* Hf3S2Se2Te2 [P3m1], -2.25% biaxial strain in the (0001) plane: TM computed Eg 0.0 eV
* monoclinic MgPbCdCuTe4 [P2/m]: PBEsol computed Eg 0.0 eV
* ZnSiN2 [R-3m], at 6 GPa: HSE06@PBE computed Eg 3.8 eV
* rhombohedral VTiCN [R3m], P = 2.5 GPa: PBEsol computed Eg 0.0 eV
* monoclinic selenium(IV) fluoride [P2_1]: vdW-DF-cx (remark: doubtful: it relaxed to a cell whose proportions differ from the given one's by over 8%) computed Eg 4.0 eV
* kesterite-type copper zinc tin selenide: r²SCAN+D3(BJ) (remark: doubtful: the gap is so narrow that the bands may be crossed or inverted) computed Eg 0.1 eV; vs experiment: band gap 1.0 eV (tetragonal)
* cubic ScIr2In [Fm-3m], in the ScNi2In lattice: TM computed Eg 0.0 eV
* orthorhombic germanium ditelluride [Fdd2], biaxial ε∥ = -1.5%, (001) plane: WC computed Eg 0.5 eV; vs experiment: GeTe2 (phase not stated): optical gap 0.81 eV (film, annealed at 120 °C, partly crystallised, Tauc plot)
* monoclinic Li2PbGeSe3S [Cm]: GW (G0W0@r²SCAN) (remark: doubtful: the result may have an error that comes from the set-up or the analysis) computed Eg 2.6 eV
* rhombohedral KSr2O6I [R-3], biaxial ε∥ = -0.75%, (11-20) plane: HSE06 computed Eg 4.7 eV
* tetragonal Mo2RuRh3Si2 [I4mm], -1.6% [110] uniaxial strain: HSE06 computed Eg 0.0 eV
* BaIrRhO6 [P312], +1% uniaxial strain along [0001], other dimensions held: LAK computed Eg 0.0 eV
* orthorhombic TiIrCu [Cmcm], P = 2.5 GPa: HSEsol computed Eg 0.0 eV
* Sn3Pb5O12 [P1], +1% biaxial strain in the (001) plane: DD-r²SCANH+SOC computed Eg 1.9 eV
* tetragonal zinc tin diphosphide [P-4m2], P = 4 GPa: HSE06 computed Eg 1.5 eV; vs experiment: ZnSnP2 (I-42d) at ambient pressure: band gap 1.66 eV
* orthorhombic Be2PN3 [Cmc2_1], P = 5 GPa: HSE06 computed Eg 6.3 eV
* monoclinic CuInZrSe3 [P2_1/m]: PBEsol computed Eg 0.0 eV
* tetragonal Al4AsSb3 [P-4m2]: r2SCAN computed Eg 1.2 eV
* tetragonal V2Pd [P4/nmm]: PBEsol computed Eg 0.0 eV
* rhombohedral GaSb3Se4Te2 [R3m], biaxial ε∥ = +0.8%, (0001) plane: HSE06 computed Eg 0.2 eV
* orthorhombic TaW2 [Cmcm], in the TaNb2 lattice: r2SCAN computed Eg 0.0 eV
* orthorhombic CdZn3SeTe3 [Amm2], +1% biaxial strain in (010), no Poisson relaxation: M08-HX computed Eg 4.1 eV
* tetragonal Fe2Ni3Ag [P4/mmm]: MS1 computed Eg 0.0 eV
* rhombohedral Li2TlAsI6 [R-3], +2% [0001] uniaxial strain: WC computed Eg 1.9 eV